Computed values

Bi2Ga2Zn in P4/mbm, No. 127 by r2SCAN => resistivity times mean free path along worst axis 10.5 ×10⁻¹⁶ Ω m²
PbSmInBr6 in P-31c by r²SCAN+rVV10 => formation energy -1.43 eV per atom